Calculated properties

Within rev-vdW-DF2, the transition state for S diffusion into Ru(10$\bar{1}$1) (θ = 1.5 S atoms nm⁻², between the preferred surface site and the preferred subsurface site 2.15–4.3 Å deep) (remark: the saddle leads to a state with a displaced host atom) is found to have a height of S relative to the top atomic plane of the clean surface of -1.27 Å, a closest sulfur–ruthenium contact distance of 2.18 Å and a partial charge on S from Bader analysis of -0.37 e.